First-principles data

Au5Y4La (space group P4/mmm, no. 123) by r²SCAN => formation energy -0.92 eV/atom
Co7FeNb8Si8 (space group P-4m2, no. 115), widely separated impurity pair by r2SCAN+rVV10 => total spin magnetic moment of the cell 2 μ_B, largest local spin magnetic moment μ_spin 1.130 μ_B, pair binding energy (negative = bound) -0.142 eV
(110) ordered CoGe0.2Si0.8 surface (space group P4/m, no. 83), film 13.6 angstroms in thickness by r²SCAN => surface formation energy 0.88 J/m2
PdCo3, (0001) slab, thickness of about 8 Å, with substitution of the outermost Pd by Cu by PBEsol => E_vac − EF 5.01 eV
ordered Ba0.25Sr0.25Ca0.5Te2 (space group P422, no. 89) by MS0 => energy relative to the composition-weighted average of BaCaTe4 and SrCaTe4 in their P4/nbm forms 1.886 meV/atom
SnInAu4Sb2 (space group I4/mmm, no. 139) by PBEsol => single-crystal elastic constant C11 184.1 GPa, single-crystal elastic constant C12 35.45 GPa, single-crystal elastic constant C13 48.84 GPa, single-crystal elastic constant C33 168.2 GPa, single-crystal elastic constant C44 -2.47 GPa
PbS2, (010) slab, thickness of about 10 Å, with substitution of the outermost Pb by Ge by rMS-RPBEl => electron affinity χ 4.35 eV
pinchite (Hg5O4Cl2) by GW (G0W0@PBEsol) => calculated widest gap in the density of states around EF 1.064 eV, calculated energy separation between the highest filled and lowest empty states 1.064 eV